## orthorhombic Fr2Ag2TiTe4 (C222)
PET-MAD-S 1.6+D3(BJ) (machine-learned potential) results
bulk modulus K: 22 GPa